Calculations on an O atom (bonded to C) of intact adsorbed COS on clean Ru(0001) (surface coverage 0.99 nm⁻²) with r2SCAN+rVV10 (remark: at best metastable, as a reacted form is lower) yield a bond length O-C of 1.15 Å and a height above the adsorbate-free surface's top heavy atom of 3.4 Å.

Calculations on an O atom (bonded to C, and to 2 Mo of the surface; one of 2 alike) of intact adsorbed dicobalt hexacarbonyl tert-butylacetylene on bare Mo(110) (coverage 0.65 per nm²) with r2SCAN+rVV10 (remark: partly dissociated, with a bond stretched by over 18%) yield a bond length O-C of 1.33 Å, a shortest bond length O-Mo (to the surface) of 2.17 Å, a longest bond length O-Mo (to the surface) of 2.28 Å and a height above the adsorbate-free surface's top heavy atom of 1.8 Å.

With r2SCAN+rVV10, we obtain for an O atom (in CO; bonded to C) of reacted Mo(CO)6 (split into C5MoO5 (on Ge and Si) and CO (on Si)) on bare Si0.5Ge0.5(100), with buckled dimers (p(2×2)) (coverage 0.82 per nm²) (remark: one random arrangement of the alloy; other products may be lower) a bond length O-C of 1.14 Å and a height above the adsorbate-free surface's top heavy atom of 1.7 Å.

With r2SCAN+rVV10, we obtain for an O atom (bonded to C, and to Cu of the surface; accepting an H bond from O) of intact adsorbed acetylacetone (enol) on clean (111) surface of Cu₂O (surface coverage 0.81 nm⁻²) (remark: another termination may be more stable; the surface is metastable, as it has a lower form; includes a rearrangement of the slab) a bond length O-C of 1.27 Å, a bond length O-Cu (to the surface) of 1.85 Å, a hydrogen-bond length from H to its acceptor (accepted from O) of 2.17 Å and a height above the adsorbate-free surface's top heavy atom of 1.1 Å.